With DFT-LDA, we obtain for Pt₃Au [P-6m2] a density of states within about 0.2 eV of the Fermi level of 1.374 states/eV per atom and a mean Fermi velocity of 3.423 10⁵ m/s.

Calculations on Ba₂Zn₂SnAs [P-6m2] (lattice parameters set to Ba₂Au₂SnAs values) with TPSS yield a density of states within about 0.2 eV of the Fermi level of 0.768 states/eV per atom.

Calculations on Y₂ZnAl [Imm2] with HSE yield a density of states within about 0.2 eV of the Fermi level of 0.531 states/eV per atom and a mean Fermi velocity of 3.742 10⁵ m/s.

With r²SCAN, we obtain for Sc₂Ni₂GeSi [P-6m2] (lattice parameters set to Nd₂Ni₂GeSi values) a density of states within about 0.2 eV of the Fermi level of 0.934 states/eV per atom.

With GGA-PBEsol, we obtain for Pd2NiSn4 [R-3m] a density of states within about 0.2 eV of the Fermi level of 0.373 states/eV per atom, a shear modulus (Hill average) of 37.37 GPa, a Young's modulus (Hill average) of 100.6 GPa, an elastic constant C11 of 146.9 GPa, an elastic constant C12 of 97.18 GPa and an elastic constant C13 of 77.55 GPa.

Calculations on Sc₂B [P-3m1] (lattice parameters set to Sc₂C values) with HISS yield a density of states within about 0.2 eV of the Fermi level of 0.810 states/eV per atom and a mean Fermi velocity of 3.486 10⁵ m/s.

Calculations on Co₇Al [Fm-3m] with rMS-RPBEl yield a density of states within about 0.2 eV of the Fermi level of 0.631 states/eV per atom, a spin polarisation near the Fermi level of -35.34 % and a largest spin moment on one atom of 1.638 μB.

With r²SCAN, we obtain for Ta₄Si₂CN [P-3m1] a density of states within about 0.2 eV of the Fermi level of 0.299 states/eV per atom.

Calculations on vulcanite CuTe [Pmmn] with rVV10 (remark: doubtful) yield a density of states within about 0.2 eV of the Fermi level of 0.399 states/eV per atom.

With GGA-PBEsol, we obtain for La₄N₃ [Pm-3m] (lattice parameters set to Y₄N₃ values) a density of states within about 0.2 eV of the Fermi level of 0.465 states/eV per atom.

Calculations on In2Te [C2/m] with GGA-PBEsol yield a density of states within about 0.2 eV of the Fermi level of 0.241 states/eV per atom.

With vdW-DF, we obtain for WTi₃CN [Amm2] a density of states within about 0.2 eV of the Fermi level of 0.559 states/eV per atom.

Calculations on RuIrGeSi [P4mm] with vdW-DF2 yield a density of states within about 0.2 eV of the Fermi level of 0.483 states/eV per atom and a mean Fermi velocity of 4.919 10⁵ m/s.

Calculations on NbCuAl [P4/nmm] with r²SCAN yield a density of states within about 0.2 eV of the Fermi level of 0.518 states/eV per atom, a Drude plasma energy (mean over directions) of 4.606 eV, a Drude plasma energy (in the basal plane) of 5.201 eV, a Drude plasma energy (along c) of 3.087 eV, a resistivity times mean free path, ρλ (mean over directions) of 11.61 10⁻¹⁶ Ω m² and a resistivity times mean free path, ρλ (in the basal plane) of 9.208 10⁻¹⁶ Ω m².

With GGA-PBEsol, we obtain for Hf₂GaBi₃ [P-4m2] a density of states within about 0.2 eV of the Fermi level of 0.455 states/eV per atom, a shear modulus (Hill average) of 54.08 GPa, a Young's modulus (Hill average) of 134.7 GPa, an elastic constant C11 of 140.3 GPa, an elastic constant C12 of 66.25 GPa and an elastic constant C13 of 52.80 GPa.

With SCAN+rVV10, we obtain for Tl₂VF₆ [Fm-3m] (remark: doubtful: the average over energy may be far from the value at the Fermi level itself, and can even change the other way) a density of states within about 0.2 eV of the Fermi level of 0.872 states/eV per atom.